Simulation summary

LDA on r²SCAN+rVV10 geometries run on vacuum-separated ZrO2 (-101) slab containing 8 cation layers and constructed from the monoclinic structure (space group P21/c), 3 × (O → 2 F) per face per cell, cell area 35 Å² (remark: not checked against measurements) finished: surface energy (mean of both faces, relative to the crystal and free HF and H2O at 0 K) = -1.03 J/m^2, energy with respect to the bulk monoclinic (P21/c) phase and isolated HF and H2O molecules at 0 K = -283.8 meV per cation, reaction energy relative to the bare film per O replaced by 2 F, consuming HF and releasing H2O (negative if favorable) = -1.873 eV, abs(E_vac(top face) − E_vac(bottom face)) = 0.00 eV
PBEsol on r²SCAN+rVV10 geometries run on a free-standing (001) film of 6 cation layers cut from monoclinic (P21/c) HfO2, in-plane lattice relaxed, with areas as cut, bare (remark: not checked against measurements) finished: surface energy (mean of both faces) = 1.51 J/m^2, energy with respect to the bulk monoclinic (P21/c) phase = 413.7 meV per cation, abs(E_vac(top face) − E_vac(bottom face)) = 0.00 eV